Calculated properties

compound  case  method  remark  result
the gas-phase oxidative addition RuCl4 + HCl → RuHCl5  -  PW6B95-D3(BJ)//ωB97X-D3(BJ)  the same calculation in ωB97M-V missed its lab check on transition metals' reaction enthalpies; a ground state's spin is unsure; spin-contaminated; a species has a lower, rearranged form  ΔH$_{rxn}$ at 298 K 187.0 kJ/mol
protonolysis reaction MoClF$_3$(g) + HF(g) → MoF$_4$(g) + HCl(g)  -  ωB97M-V//ωB97X-D3(BJ)  this method missed its lab check on transition metals' reaction enthalpies  ΔH$_{rxn}$ at 298 K 12.1 kJ/mol; ΔG of reaction at 100 °C and 1 bar 12.9 kJ/mol; ΔG of reaction at 200 °C and 1 bar 13.4 kJ/mol; ΔG of reaction at 300 °C and 1 bar 13.9 kJ/mol; ΔG of reaction at 400 °C and 1 bar 14.6 kJ/mol
Ir(cod)Cp(g) + CH$_3$OH(g) → Ir(CH$_3$O)(cod)(g) + CpH(g)  cod: 1,5-cyclooctadiene  r²SCAN-D4//ωB97X-D3(BJ)  the same calculation in ωB97M-V missed its lab check on transition metals' reaction enthalpies  ΔH$_{rxn}$ at 298 K 165.6 kJ/mol
the gas-phase ligand exchange NiH(tmeda)Cl + AlH3 → NiH2(tmeda) + AlH2Cl  tmeda: tetramethylethylenediamine  PBE0-D3(BJ)//ωB97X-D3(BJ)  not checked against measurements; a ground state's spin is unsure  ΔH$_{rxn}$ at 298 K -10.2 kJ/mol
protonolysis reaction TaBr$_5$(g) + H$_2$O$_2$(g) → Ta(OOH)Br$_4$(g) + HBr(g)  -  PW6B95-D3(BJ)//ωB97X-D3(BJ)  the same calculation in ωB97M-V missed its lab check on transition metals' reaction enthalpies  ΔH$_{rxn}$ at 298 K -18.2 kJ/mol
gas-phase reaction between MoBr$_4$ and SiF$_2$ yielding the insertion product Mo(SiBrF$_2$)Br$_3$  -  PW6B95-D3(BJ)//ωB97X-D3(BJ)  the same calculation in ωB97M-V missed its lab check on transition metals' reaction enthalpies  ΔH$_{rxn}$ at 298 K -133.0 kJ/mol
gas-phase abstraction Ir(EtCp)(CO)2 + H → Ir(cyclo[C(CHCH3)CHCHCHCH])(CO)2 + H2  -  ωB97M-V//ωB97X-D3(BJ)  this method missed its lab check on transition metals' reaction enthalpies  ΔH$_{rxn}$ at 298 K -58.5 kJ/mol; ΔG of reaction at 100 °C and 1 bar -70.3 kJ/mol; ΔG of reaction at 200 °C and 1 bar -73.6 kJ/mol; ΔG of reaction at 300 °C and 1 bar -77.0 kJ/mol; ΔG of reaction at 400 °C and 1 bar -80.4 kJ/mol
gas-phase formation of RuH$_2$Cl$_2$ and BH$_2$Cl from RuHCl$_3$ and BH$_3$ via ligand exchange  -  CCSD(T)//ωB97X-D3(BJ)  not checked against measurements; a ground state's spin is unsure  ΔH$_{rxn}$ at 298 K -95.4 kJ/mol
gas-phase ligand exchange Ru(CH3)Cp(CO)2 + GeH4 → RuHCp(CO)2 + GeH3CH3  -  ωB97M-V//ωB97X-D3(BJ)  not checked against measurements  ΔH$_{rxn}$ at 298 K -56.4 kJ/mol; ΔG of reaction at 100 °C and 1 bar -63.7 kJ/mol; ΔG of reaction at 200 °C and 1 bar -65.7 kJ/mol; ΔG of reaction at 300 °C and 1 bar -67.7 kJ/mol; ΔG of reaction at 400 °C and 1 bar -69.7 kJ/mol
the gas-phase ligand exchange HfH3(CH3O) + AlH3 → HfH4 + AlH2(CH3O)  -  PW6B95-D3(BJ)//ωB97X-D3(BJ)  not checked against measurements  ΔH$_{rxn}$ at 298 K 88.0 kJ/mol
gas-phase formation of Sc(CH$_3$)Br$_2$ and Ga(CH$_3$)$_2$Br from ScBr$_3$ and Ga(CH$_3$)$_3$ via ligand exchange  -  PBE0-D3(BJ)//ωB97X-D3(BJ)  not checked against measurements  ΔH$_{rxn}$ at 298 K 55.3 kJ/mol
the gas-phase ligand exchange ReF6 + SiH(CH3)3 → ReHF5 + SiF(CH3)3  -  r²SCAN-D4//ωB97X-D3(BJ)  not checked against measurements; strong spin-orbit coupling is left out  ΔH$_{rxn}$ at 298 K -52.1 kJ/mol